With DFT-r2SCAN, we obtain for SrIrTlH6 (F-43m) a volume of 13.3 Å3/atom.
Calculations on Co6B2As (Immm) with DFT-r2SCAN yield an E_f of -0.06 eV per atom.
With DFT-r2SCAN, we obtain for the Zr2MnGe2(210) surface (P4/mbm) a surface energy per unit area of 1.71 J/m2.
Calculations on ScGaS3 (Pnma) with DFT-HSE06 yield a theoretical electronic band gap of 3.03 eV.